1. CaSb3 (P-1, #2): r2SCAN+rVV10 Ca 3d partial density of states at the Fermi level per eV per Ca atom 0.024, Sb 5s partial density of states at the Fermi level per eV per Sb atom 0.002, Sb 5p partial density of states at the Fermi level per eV per Sb atom 0.048
2. Pt3Ru3Nb2 (Pmmm, #47): r2SCAN Nb 4d partial density of states at the Fermi level per eV per Nb atom 0.25, Ru 4d partial density of states at the Fermi level per eV per Ru atom 0.61, Pt 5d partial density of states at the Fermi level per eV per Pt atom 0.26
3. Ga2Ag5Mg2 (C2/c, #15): r2SCAN Ag 4d partial density of states at the Fermi level per eV per Ag atom 0.041, Ga 4s partial density of states at the Fermi level per eV per Ga atom 0.069, Ga 4p partial density of states at the Fermi level per eV per Ga atom 0.47
4. Ba2Ag5Zn5 (Pmmm): r2SCAN Ba 5d partial density of states at the Fermi level per eV per Ba atom 1.03, Ag 4d partial density of states at the Fermi level per eV per Ag atom 0.043, Zn 3d partial density of states at the Fermi level per eV per Zn atom 0.006
5. Al2MgCa2 (Immm, #71): r2SCAN Ca 3d partial density of states at the Fermi level per eV per Ca atom 0.50, Al 3p partial density of states at the Fermi level per eV per Al atom 0.49
6. CaAgZnIn (F-43m): r2SCAN Ca 3d partial density of states at the Fermi level per eV per Ca atom 0.41, Ag 4d partial density of states at the Fermi level per eV per Ag atom 0.036, Zn 3d partial density of states at the Fermi level per eV per Zn atom 0.005, In 5s partial density of states at the Fermi level per eV per In atom 0.024, In 5p partial density of states at the Fermi level per eV per In atom 0.42
7. Pt4Sc3Y (P4/mmm, #123): r2SCAN Y 4d partial density of states at the Fermi level per eV per Y atom 0.46, Sc 3d partial density of states at the Fermi level per eV per Sc atom 0.54, Pt 5d partial density of states at the Fermi level per eV per Pt atom 0.23
8. GaZn2PdSc4 (R-3m, #166): r2SCAN Sc 3d partial density of states at the Fermi level per eV per Sc atom 0.80, Pd 4d partial density of states at the Fermi level per eV per Pd atom 0.18, Zn 3d partial density of states at the Fermi level per eV per Zn atom 0.014, Ga 4s partial density of states at the Fermi level per eV per Ga atom 0.007, Ga 4p partial density of states at the Fermi level per eV per Ga atom 0.25